Simulation summary

- Pt3Ni3Cd2 (Pmmm): DFT-PBEsol magnetic moment per atom 0.23 μB per atom